Computed values

* alpha-strontium disilicide, aluminum replacing silicon, site fraction 1/16: LDA (remark: doubtful: it includes the strain energy of another functional's geometry) substitution energy 0.2 eV
* Cd2Sn2GeO8 in P-1, Sb substituting for Sn, 1 in 4: GGA-PBEsol (remark: doubtful: it relaxed to a cell whose proportions differ from the given one's by over 8%) substitution energy 1.1 eV
* wurtzite CdSe in P63mc, As substituting for Se, 1 in 18: optB88-vdW (remark: doubtful: it includes the strain energy of another functional's geometry) substitution energy 2.1 eV
* HfSiC2 in R3m, Bi substituting for Hf, under +2.25% of biaxial strain in the (0001) plane (on the ordered crystal's own axes), 1 in 7: GGA-PBE (remark: doubtful) substitution energy 4.2 eV
* L21 FeCo2Si, nickel replacing iron, site fraction 1/8: MACE-MPA-0 (machine-learned potential) substitution energy 0.2 eV
* Al2Ru4NbTi in R-3m, molybdenum replacing niobium, site fraction 1/4: PET-MAD-S 1.6 (machine-learned potential) substitution energy 1.1 eV
* TlCu2Te2 in I4/mmm, cadmium replacing copper, site fraction 1/10: GGA-PBEsol substitution energy 0.0 eV
* Ge2Si3 in C2/m, P substituting for Si (site 2 of 3), 1 in 18: PBE+rVV10L (remark: doubtful: it includes the strain energy of another functional's geometry) substitution energy 0.3 eV
* InBP2 in P-4m2, germanium replacing indium, site fraction 1/8: PET-OMat-S (machine-learned potential) substitution energy 0.2 eV
* Sc2GaN3 in P-3m1, cadmium replacing gallium, site fraction 1/4: GGA-PBE substitution energy 2.7 eV
* theta-Al2O3 in C2/m, Ga substituting for Al (6-fold site), 1 in 12: r²SCAN (remark: doubtful: it includes the strain energy of another functional's geometry) substitution energy 3.0 eV
* MoTi3CN3 in Amm2, tungsten replacing molybdenum, site fraction 1/4: GGA-PBEsol substitution energy 0.3 eV